Calculated properties

* reaction WH2Cp2(g) + 10 O2(g) → W(s) + 10 CO2(g) + 6 H2(g): ωB97M(2) with measured sublimation enthalpies (remark: the same calculation in ωB97M-V missed its lab check) reaction enthalpy at 298 K -42.28 eV
* amorphous indium gallium zinc oxide with an atomic ratio of In:Ga:Zn = 1:4:1, Ga atom (bonded to 5 O; 3.52 Å from the defect) at an O vacancy (charge +2; the missing O was bonded to 1 In, 2 Ga and 1 Zn; nearest metals Ga at 1.9 Å, Zn at 2.2 Å, In at 2.3 Å, Ga at 2.4 Å and Ga at 3.5 Å): r2SCAN meta-GGA (remark: not checked against measurements; a learned potential made the glass; includes a lasting rearrangement of the glass; without the cell's charged background, about 0.2 eV higher per unit of positive charge; with the core hole its sign may differ) initial-state contribution to the Ga 1s binding energy shift from the average over Ga atoms in the defect-free film -0.28 eV, Ga 1s binding energy shift without final-state effects, relative to the same atom in the absence of the defect 0.00 eV
* rhombohedral Bi<sub>2</sub>Te<sub>3</sub> (space group R-3m), oxygen replacing tellurium, Wyckoff 6c, local environment 3 × Bi and 2 × Te, avg. neighbor distance 3.36 Å: r²SCAN+rVV10 nearest-neighbour O–Bi distance, charge state 0 2.30 Å, displacement of O from the lattice site in charge state 0 1.20 Å
* oxygen interstitial near the heterointerface of an amorphous HfO<sub>2</sub> film on amorphous InGa<sub>3</sub>Zn<sub>2</sub>O<sub>8</sub>, 0.3 Å past interface 1 into the amorphous InGa<sub>3</sub>Zn<sub>2</sub>O<sub>8</sub>, for q = +1 bound to 1 O + 2 Zn, for q = -2 bound to 2 Hf + 2 Zn: HSE06 hybrid DFT (remark: one site in one model; not converged with the cell's size; this method missed its lab check) Fermi level above the amorphous InGa<sub>3</sub>Zn<sub>2</sub>O<sub>8</sub> VBM at which charge states +1 and 0 have equal formation energy 1.77 eV, energy from the +1/0 transition level up to the amorphous InGa<sub>3</sub>Zn<sub>2</sub>O<sub>8</sub> CBM 1.09 eV, Fermi level above the amorphous HfO<sub>2</sub> VBM at which charge states +1 and 0 have equal formation energy 1.22 eV, energy from the +1/0 transition level up to the amorphous HfO<sub>2</sub> CBM 4.34 eV
* hydroxyl-covered monoclinic HfO<sub>2</sub>(-111) with OH densities of 2.3 nm⁻² (terminal) and 2.3 nm⁻² (bridging), surface O atom (bonded to 2 Hf, and to Zr of the adsorbate; 0.7 Å below the adsorbate-free surface's top heavy atom) beside the adsorbed product of the step O-H* + O-Zr(NMe2)3* → (O)2Zr(NMe2)2* + HNMe2 (earlier: Zr(NMe2)4 binds at O-H and loses NMe2 as HNMe2), coverage = 0.76/nm2: PBEsol ΔSCF on r²SCAN+rVV10 geometries (remark: its lab check passed, but had no case like this; the product may have lower forms) O 1s core ionization energy (relative to the vacuum level of the surface with no adsorbate, calibrated using one experimental peak) 534.90 eV, O 1s chemical shift referenced to the substrate's own O 1s line -0.45 eV
* B3 AlP, gold replacing aluminum: DD-RSH-CAM emission bandwidth at 300 K for electron capture by a center of charge 0 0.28 eV
* the gas-phase ligand exchange BCl(CH3)2 + Al(CH3)3 → B(CH3)3 + Al(CH3)2Cl: CCSD(T)//ωB97X-D3(BJ) (remark: not checked against measurements) activation enthalpy ΔH‡ at 298 K for the singlet pathway from isolated reactants -20.3 kJ mol⁻¹
* gas-phase dissociative ionization e⁻ + YCl3(PMe3) → YCl3 + PMe3⁺ + 2 e⁻: ωB97M-V//ωB97X-D3(BJ) (remark: not checked against measurements) thermochemical onset at 0 K 9.23 eV
* elementary step cyclo[CCCH<sub>2</sub>CH<sub>2</sub>CCCH<sub>2</sub>CH]* + O* -> cyclo[CCCH<sub>2</sub>CH<sub>2</sub>CCCHCH]* + OH* on the Ir(100) surface: RPBE//rev-vdW-DF2 (remark: not checked against measurements) ΔE<sub>rxn</sub> (species adsorbed separately) -0.17 eV
* amorphous indium gallium zinc oxide with an atomic ratio of In:Ga:Zn = 3:2:1, Zn atom (bonded to 4 O; to 5 O without the defect; 2.37 Å from the defect) at interstitial H (charge -1; as a hydroxyl; nearest metals Zn at 2.4 Å, Ga at 2.4 Å, Ga at 2.5 Å, Ga at 2.7 Å and In at 2.9 Å): r2SCAN meta-GGA (remark: such values missed their lab check; a learned potential made the glass; metals trap two of the electrons, and in HSE06 such forms are almost never as stable as charge +1; includes a lasting rearrangement of the glass) ⁶⁷Zn quadrupole coupling constant (C_Q) -24.8 MHz, asymmetry parameter η of the electric field gradient tensor 0.58
* amorphous indium gallium zinc oxide with an atomic ratio of In:Ga:Zn = 1:3:2, O atom (bonded to 1 Ga and 2 Zn; to 1 Ga and 3 Zn without the defect; 2.84 Å from the defect) at an O vacancy holding one H (charge +1; as H on metal; the missing O was bonded to 1 Ga and 3 Zn; nearest metals Zn at 1.9 Å, Zn at 1.9 Å, Ga at 2.4 Å, Zn at 3.0 Å and Ga at 3.4 Å): r2SCAN meta-GGA (remark: such values missed their lab check; a learned potential made the glass) ¹⁷O C_Q 5.32 MHz, asymmetry parameter η of the electric field gradient tensor 0.44
* C<sub>2</sub>H<sub>6</sub> adsorbed on the ScSi (010) face terminated by scandium and silicon (c axis shortest, b axis longest): optB88-vdW//rev-vdW-DF2 (remark: the same calculation in rev-vdW-DF2 missed its lab check on binding energies) harmonic free energy of adsorption at 10 Pa and 200 °C 0.60 eV, harmonic free energy of adsorption at 10 Pa and 300 °C 0.80 eV, harmonic free energy of adsorption at 10 Pa and 400 °C 1.00 eV
* Zr(NEtMe)4 adsorbed on bare rutile SnO2(110), undissociated, 0.58 molecules/nm²: rev-vdW-DF2//r²SCAN+rVV10 (remark: not checked against measurements; the gap nearly closes, so it's sensitive to the cell and method; depends on the slab's thickness; at best metastable, as a reacted form is lower in r2SCAN+rVV10) adsorption energy E<sub>ads</sub> (negative = exothermic) -2.92 eV
* reaction iPr-dad* → 2 CH3CH(CH3)NCH* on Al-terminated NiAl(100), iPr-dad: 1,4-diisopropyl-1,4-diazabutadiene: optB88-vdW//rev-vdW-DF2 (remark: not checked against measurements) ΔE<sub>rxn</sub> (species adsorbed separately) -0.98 eV
* amorphous indium zinc oxide with an atomic In:Zn ratio of 1:5, O atom (neighbours Zn at 1.99 Å (which has 4 O), Zn at 2.00 Å (4 O), Zn at 2.07 Å (4 O), In at 2.33 Å (6 O), In at 2.34 Å (6 O)), defect-free quenched configuration #5, spectral broadening 1 eV, measured ZnO peak used as the energy calibration standard: LAK with a full core hole on r²SCAN geometries (remark: not checked against measurements; a learned potential made the glass) O K-edge XANES peak height (absolute cross section, peak 1 of 4) 0.97 Mb, oxygen K-edge photoabsorption cross section at peak 2 of 4 0.90 Mb, O K-edge XANES peak cross-section (peak 3 of 4) 1.07 Mb, σ<sub>peak</sub> (O K-edge, peak 4 of 4) 0.31 Mb
* the reaction Al(CH3)2* + RuCl2(CO)3* → Al(CH3)2Cl* + RuCl(CO)3* on Al/Ru-terminated RuAl(110): harmonic transition-state theory on r²SCAN+rVV10//rev-vdW-DF2 (remark: the same calculation in rev-vdW-DF2 missed its lab check on barriers; the saddle is only one stage's, and another may be higher; the barrier may be too low, as DFT didn't follow the whole path; the barrier may be far too high, as the path may not begin at the reactant's lowest pose; DFT didn't follow the whole path; the slab's lower magnetic state isn't used) 200 °C forward rate constant per site at unit coverages, log10(k/s⁻¹) -14.9, 300 °C forward rate constant per site at unit coverages, log10(k/s⁻¹) -10.4, 400 °C forward rate constant per site at unit coverages, log10(k/s⁻¹) -7.2, 300 °C reverse rate constant per site at unit coverages, log10(k/s⁻¹) -16.0
* α-cristobalite SiO2(101) with 4.9 single silanols per nm², band of the O-H stretch of hydrogen-bonded OH bonded to Si (one mode per cell) at the reacting site after the step O-HfCl3* + H2S → O-HfCl2(SH)* + HCl (earlier: HfCl4 binds at O-H and loses Cl as HCl), 1.6 nm² cell: DFT (PBEsol) (remark: not checked against measurements; the product may have lower forms; rough, from few k-points) infrared intensity per cell, sum of the two in-plane polarizations 1500 km/mol
* Al atom dissolved interstitially in amorphous MgAl<sub>2</sub>O<sub>4</sub>, q = +3, mean over supercells: r2SCAN meta-GGA (remark: not checked against measurements; a learned potential made the glass; a lower path may be missing) energy barrier to migrate 10 Å from the most stable site 3.22 eV
* O_i defect in amorphous In-Ga-Zn oxide, cation ratio In:Ga:Zn = 4:1:1, where the defect of charge 0 is a peroxide species, first O coordinated to Zn at 2.01 Å and In at 2.21 and 2.65 Å, second to In at 2.20 and 2.26 Å: r2SCAN meta-GGA (remark: a learned potential made the glass; not checked against measurements, and a related check on crystals missed; one site in one model; includes a lasting rearrangement of the glass) charge-state transition level (0/-2) referenced to the VBM 0.98 eV
* amorphous indium gallium zinc oxide with an atomic ratio of In:Ga:Zn = 2:1:1, In atom (bonded to 4 O; 3.14 Å from the defect) at interstitial H (charge -1; as a hydroxyl; nearest metals Zn at 2.6 Å, In at 2.7 Å, In at 3.0 Å, In at 3.1 Å and In at 3.1 Å): r2SCAN meta-GGA (remark: such values missed their lab check, which had only other elements; a learned potential made the glass; metals trap two of the electrons, and in HSE06 such forms are almost never as stable as charge +1; includes a lasting rearrangement of the glass) ¹¹⁵In quadrupolar coupling constant C_Q 259 MHz, asymmetry parameter η of the electric field gradient tensor 0.51
* diamond (Fd-3m) with Bi on 3.12% of the C sites (5.5×10²¹ cm⁻³), periodic array of neutral dopants, at the undoped r2SCAN lattice, no spin-orbit coupling: r2SCAN meta-GGA (remark: not checked against measurements; its carriers are neither clearly free nor bound) mean energy of the Bi s level in the conduction band (above the valence band edge) 4.00 eV, bottom of the Bi s level in the conduction band (above the valence band edge) 3.56 eV, top of the Bi s level in the conduction band (above the valence band edge) 4.36 eV, filling of the Bi s level in the conduction band 27 %, share on Bi of the Bi s level in the conduction band 35 %
* Si–N bond cleavage in water of the SiON model cluster Si(OSiH<sub>3</sub>)<sub>3</sub>–NHSiH<sub>3</sub> by HF with added HCl, associative mechanism, 3 additional explicit waters, preformed etchant complex at 1 mol/L: r²SCAN-D4/SMD//B3LYP-D4 (remark: this method missed its lab check; the change with temperature is unreliable; ωB97M-V's Si-N barriers are far below those from measured etch rates) log10(k<sub>Eyring</sub>/s⁻¹) per bond at 80 °C with 1 mol/L pre-associated etchant 5.4
* alpha-Al<sub>2</sub>O<sub>3</sub>, defect pair of carbon replacing aluminum and chlorine replacing oxygen, minimum-energy configuration at every charge state: DD-r²SCAN (remark: not checked against measurements) relaxation volume in charge state 0 11.5 Å³, formation energy sensitivity to equibiaxial tensile strain in the (001) plane for the defect with charge 0, ∂E<sub>form</sub>/∂ε -328 meV/%, minimum ∂E<sub>form</sub>/∂ε over orientations, uniaxial tension along [100] with lateral relaxation, charge state 0 -159 meV/%, dE_f/dε for uniaxial stress ∥ [100] (ε > 0 in tension, q = 0, max. over orientations) -71 meV/%
* interstitial C at the coincidence interface of B20 CoSi(001) with TiN(001), 1 solute per 0.77 nm², 4:9 surface unit cell match, twist angle 0°, TiN strain -2.4% and -2.4%: r2SCAN meta-GGA (remark: this method missed its lab check; an idealized interface, with no sites tried inside the TiN; r2SCAN probably overstates its magnetism; the host has moments that may be an artifact; the interface was relaxed in a higher electronic state) change in Griffith work of interfacial separation per solute atom (Rice-Wang, negative if embrittling), solute on the TiN fracture surface 0.90 eV, segregation-induced change in W<sub>sep</sub> per unit area (solute staying on the TiN fracture surface) 0.19 J/m²